Calculations on CaMg6Y in Amm2, No. 38 with r2SCAN yield an elastic constant (C11) of 82.4 GPa, an elastic constant (C12) of 20.1 GPa, an elastic constant (C13) of 13.7 GPa, an elastic constant (C22) of 42.4 GPa, an elastic constant (C23) of 44.3 GPa and an elastic constant (C33) of 52.5 GPa.